Relaxed structures from a DFT study of an O vacancy holding one H in amorphous InGaZnO4 of low density (5.24 g/cm³)

They can include metastable forms and reference structures, such as a clean host or a free molecule. Learned potentials proposed many of the starting structures, and made any amorphous part.

A periodic cell (Ga24HIn24O95Zn24, net moment 1 μB), relaxed in r2SCAN:
168
Lattice="13.4954 0 0 0 13.4954 0 0 0 13.4954" pbc="T T T"
O 7.102 0.38 0.134
O 4.421 0.782 0.054
O 9.766 1.355 0.101
Zn 11.663 1.688 0.055
O 6.445 2.912 0.08
O 4.728 10.965 0.056
In 8.973 12.924 0.145
Ga 6.01 7.694 0.287
O 1.874 12.552 0.501
O 12.982 0.256 0.596
Zn 8.19 2.254 0.71
O 2.501 6.35 0.726
O 2.036 9.561 0.714
O 12.786 10.262 0.658
O 5.999 5.903 0.832
Ga 0.723 5.963 0.804
O 0.618 4.095 1.011
O 10.703 12.153 0.98
Ga 11.04 10.364 1.12
In 5.928 12.307 1.059
Zn 8.919 8.229 1.177
Zn 3.074 11.092 1.188
O 7.928 11.491 1.202
Zn 2.192 2.944 1.325
O 3.883 3.742 1.401
O 4.697 8.104 1.554
Zn 0.446 9.064 1.611
In 5.052 2.001 1.687
In 4.161 5.786 1.883
Zn 0.971 0.011 1.981
O 13.425 7.11 1.966
O 11.76 2.091 2.062
O 10.223 7.427 2.33
In 11.569 13.477 2.305
O 8.623 2.992 2.5
Zn 13.045 3.448 2.467
O 5.309 0.099 2.613
O 1.822 1.592 2.66
Zn 11.692 6.344 2.655
O 6.093 10.928 2.92
O 11.389 4.482 2.976
O 8.374 9.131 2.988
Zn 4.897 9.355 3.028
O 11.124 10.092 3.005
Ga 7.943 10.891 2.964
Ga 10.338 2.707 3.157
O 3.441 10.91 3.204
O 13.172 12.502 3.179
O 5.816 3.056 3.264
O 9.97 0.747 3.364
O 0.427 9.569 3.545
Ga 10.025 8.68 3.652
Ga 12.668 10.848 3.829
Ga 7.479 2.774 3.917
O 4.331 5.912 3.866
Zn 0.544 7.541 4.063
In 4.932 12.208 4.143
O 0.29 3.648 4.257
O 8.907 11.739 4.311
O 2.331 7.962 4.356
Zn 2.23 9.918 4.387
In 1.8 2.361 4.61
O 12.457 6.598 4.588
Ga 8.911 0.058 4.675
In 5.165 4.354 4.876
O 10.433 3.014 5.01
In 12.011 4.416 5.034
O 5.155 8.892 4.957
O 7.607 1.284 5.063
O 3.603 3.063 5.297
O 7.193 3.944 5.346
O 10.193 8.278 5.423
In 3.913 7.273 5.462
O 12.207 11.032 5.59
O 6.277 11.501 5.725
Zn 10.357 11.521 5.817
O 4.182 13.188 5.817
O 1.902 1.051 6.235
Ga 6.199 9.727 6.217
O 2.071 10.744 6.235
Zn 4.041 1.569 6.33
O 9.916 13.421 6.259
O 4.923 5.753 6.479
In 11.832 7.279 6.497
Zn 10.524 1.833 6.571
Zn 2.424 12.661 6.696
In 7.347 2.637 6.938
O 13.493 8.429 6.924
Ga 9.23 8.757 6.942
O 12.06 5.222 6.968
O 12.315 2.309 7.052
O 7.449 8.666 7.129
In 0.072 10.62 7.148
O 3.091 8.011 7.284
O 9.78 10.459 7.328
In 5.631 12.666 7.386
O 5.531 1.508 7.597
In 0.509 1.272 7.77
Ga 12.842 3.886 7.935
In 3.351 10.05 7.9
O 5.383 10.014 7.899
O 0.759 12.604 7.903
O 9.007 1.96 7.977
O 1.112 3.384 7.956
O 10.366 7.705 8.009
Ga 1.409 7.84 7.964
Zn 8.936 13.417 8.002
Ga 5.413 5.533 8.203
O 6.644 4.115 8.302
O 3.755 12.206 8.359
O 7.304 12.613 8.539
Zn 2.207 4.58 8.938
O 1.149 6.308 8.912
O 1.562 9.509 8.934
Ga 10.614 10.761 8.94
O 12.428 10.762 8.885
Zn 6.41 8.793 9.02
O 4.104 4.521 9.165
O 10.179 12.511 9.185
O 5.724 7.007 9.29
In 5.431 2.777 9.386
O 13.27 0.975 9.702
O 12.232 3.739 9.654
Ga 10.46 7.807 9.853
In 0.023 12.367 9.929
Zn 8.841 2.502 9.989
Ga 3.779 12.296 10.235
O 9.997 9.552 10.257
Zn 7.101 11.994 10.316
Zn 11.133 5.074 10.38
O 11.916 6.802 10.365
O 7.046 2 10.511
Ga 12.084 2.093 10.503
O 9.449 4.294 10.579
H 9.184 7.04 10.613
O 3.617 10.427 10.618
O 10.376 1.411 10.667
Ga 1.864 9.746 10.781
O 6.878 10.005 10.75
O 2.301 13.218 10.777
In 0.537 6.534 10.872
Ga 10.368 13.065 10.903
O 4.223 2.216 11.01
O 1.638 4.406 10.997
Zn 5.196 6.41 11.02
O 5.412 12.785 10.973
O 0.713 11.001 11.374
O 1.809 8.069 11.546
O 12.02 12.583 11.512
Ga 3.225 3.629 11.639
O 6.846 5.396 11.648
Ga 8.639 5.545 11.641
O 8.855 12.105 11.65
Zn 5.168 10.092 11.858
In 5.914 1.159 12.047
In 8.644 9.843 11.967
O 12.543 2.722 12.197
O 4.336 4.976 12.164
O 4.902 8.017 12.256
Ga 0.505 3.78 12.475
In 2.62 0.506 12.622
O 13.443 5.648 12.632
O 2.043 2.572 12.814
Ga 5.938 4.578 13.05
In 13.361 11.92 13.084
In 3.083 8.118 13.317
O 7.605 8.357 13.301
O 9.983 9.437 13.484

A periodic cell (Ga24HIn24O95Zn24, net moment 1 μB), relaxed in HSE06:
168
Lattice="13.4954 0 0 0 13.4954 0 0 0 13.4954" pbc="T T T"
O 4.421 0.829 0.044
Zn 11.663 1.696 0.047
O 7.089 0.373 0.122
O 9.763 1.352 0.099
O 6.465 2.922 0.092
O 4.749 10.993 0.074
In 8.962 12.933 0.144
Ga 6.008 7.691 0.293
O 1.871 12.568 0.489
O 12.961 0.24 0.586
O 12.772 10.283 0.63
Zn 8.213 2.282 0.714
O 2.508 6.354 0.737
O 2.046 9.561 0.71
O 5.986 5.904 0.84
Ga 0.734 5.955 0.798
O 0.626 4.094 1.003
O 10.675 12.163 1.002
Ga 11.034 10.383 1.113
In 5.946 12.313 1.081
Zn 8.914 8.24 1.18
Zn 3.078 11.099 1.179
O 7.931 11.54 1.25
Zn 2.204 2.942 1.317
O 3.892 3.736 1.429
O 4.702 8.107 1.555
Zn 0.434 9.085 1.585
In 5.076 2.007 1.681
In 4.162 5.779 1.886
O 13.426 7.109 1.943
Zn 0.954 0.013 1.971
O 11.763 2.09 2.055
O 10.205 7.416 2.337
In 11.564 13.485 2.296
O 8.644 2.999 2.515
Zn 13.067 3.429 2.47
O 5.278 0.096 2.605
Zn 11.685 6.344 2.635
O 1.767 1.612 2.662
O 6.099 10.936 2.944
O 11.414 4.48 2.964
O 8.385 9.151 2.994
Zn 4.914 9.354 3.037
O 11.13 10.08 2.992
Ga 7.947 10.906 2.99
Ga 10.359 2.716 3.163
O 3.446 10.909 3.212
O 13.15 12.502 3.169
O 5.834 3.045 3.263
O 10.004 0.76 3.39
O 0.423 9.577 3.524
Ga 10.026 8.674 3.65
Ga 12.661 10.849 3.819
Ga 7.494 2.792 3.924
O 4.322 5.901 3.861
Zn 0.543 7.541 4.017
In 4.916 12.209 4.138
O 0.294 3.644 4.27
O 8.902 11.759 4.332
O 2.323 7.954 4.363
Zn 2.223 9.909 4.378
In 1.795 2.358 4.609
O 12.458 6.606 4.583
Ga 8.93 0.076 4.683
In 5.155 4.347 4.861
O 10.456 3.04 5.01
In 12.025 4.437 5.014
O 5.162 8.857 4.959
O 7.635 1.306 5.066
O 3.604 3.049 5.262
O 7.173 3.948 5.351
O 10.197 8.267 5.418
In 3.902 7.258 5.456
O 12.213 11.039 5.578
O 6.226 11.482 5.738
Zn 10.36 11.532 5.835
O 4.173 13.191 5.81
O 1.892 1.062 6.236
Ga 6.182 9.709 6.22
O 2.053 10.743 6.237
Zn 4.032 1.573 6.324
O 9.918 13.43 6.271
O 4.898 5.735 6.471
In 11.837 7.274 6.489
Zn 10.52 1.848 6.568
Zn 2.417 12.663 6.697
In 7.342 2.65 6.938
O 12.081 5.221 6.946
Ga 9.239 8.74 6.938
O 13.466 8.437 6.966
O 12.312 2.288 7.066
O 7.46 8.675 7.124
In 0.059 10.628 7.136
O 3.06 8.008 7.259
O 9.805 10.433 7.327
In 5.618 12.678 7.371
O 5.53 1.516 7.585
In 0.506 1.273 7.77
Ga 12.825 3.873 7.926
In 3.336 10.038 7.87
O 5.353 9.951 7.894
O 0.752 12.608 7.898
O 8.991 1.97 7.974
O 1.091 3.379 7.967
O 10.371 7.685 8
Ga 1.399 7.846 7.976
Zn 8.928 13.427 8.009
Ga 5.389 5.508 8.193
O 6.632 4.106 8.3
O 3.77 12.18 8.355
O 7.283 12.616 8.518
O 1.155 6.329 8.946
O 1.589 9.505 8.948
Ga 10.615 10.751 8.943
O 12.426 10.783 8.869
Zn 2.186 4.577 8.953
Zn 6.403 8.749 8.997
O 4.092 4.484 9.141
O 10.144 12.485 9.199
O 5.713 6.971 9.287
In 5.432 2.764 9.379
O 12.201 3.722 9.635
O 13.272 0.965 9.695
Ga 10.47 7.792 9.842
In 0.013 12.366 9.914
Zn 8.841 2.509 10.005
Ga 3.789 12.292 10.232
O 10.011 9.534 10.255
Zn 7.088 11.975 10.292
Zn 11.15 5.058 10.423
O 11.915 6.799 10.392
O 7.037 2.006 10.517
Ga 12.088 2.083 10.494
O 9.458 4.291 10.637
H 9.178 7.035 10.585
O 10.383 1.395 10.661
O 3.619 10.442 10.66
Ga 1.875 9.76 10.791
O 6.893 10.003 10.763
O 2.333 13.231 10.783
In 0.534 6.565 10.887
Ga 10.368 13.053 10.904
O 4.237 2.211 10.996
O 1.655 4.394 11.004
Zn 5.212 6.41 11.035
O 5.42 12.787 10.965
O 0.723 11.026 11.357
O 12.023 12.576 11.496
Ga 3.237 3.612 11.63
O 1.794 8.09 11.57
O 6.867 5.432 11.694
Ga 8.655 5.563 11.668
O 8.873 12.096 11.671
Zn 5.176 10.099 11.877
In 5.915 1.151 12.04
In 8.655 9.84 11.956
O 12.555 2.723 12.182
O 4.358 4.947 12.155
O 4.891 8.016 12.272
Ga 0.522 3.772 12.468
In 2.638 0.505 12.619
O 13.467 5.643 12.624
O 2.053 2.563 12.81
Ga 5.948 4.579 13.061
In 13.364 11.929 13.063
In 3.085 8.115 13.332
O 7.594 8.369 13.307
O 9.967 9.456 13.488
